DFT results

According to rev-vdW-DF2//r2SCAN+rVV10, the ligand transfer F* + SiCl4 → Cl* + SiFCl3, which hands Cl to a top Si atom (originally bonded to 3 O and 1 F) on amorphous SiO₂ with 4.1×10¹⁴ F atoms/cm² (surface area of 1.45 nm² per cell) (remark: r2SCAN+rVV10 missed its lab check on barriers; one patch of a glass that a learned potential made) has an activation barrier relative to the adsorbed state of 2.05 eV, an energy of the transition state relative to the isolated reactants of 1.60 eV, an E_a,rev (from the adsorbed products) of 1.51 eV and an E_a,overall (largest rise from any state to a later one, incl. desorption) of 2.05 eV.
According to HSE06-D3(BJ)//r2SCAN+rVV10 with a ωB97M-V cluster correction, the etch step (*O)2(*SiF)SiF + HF(g) → (*O)(*SiF)SiF2 + *OH (HF breaking the Si-O back bond; O inserted in two of its back bonds) on (100) silicon with a 2×1 dimer reconstruction and every dimer atom singly F-terminated (simulation cell of 1.18 nm²) (remark: r2SCAN+rVV10 missed its lab check on barriers) has an activation barrier relative to the adsorbed reactants of 0.90 eV, an E(TS) − E(separated reactants) of 0.64 eV, a reverse barrier of 1.10 eV and an effective barrier (largest energy rise from an earlier to a later state along the pathway) of 0.90 eV.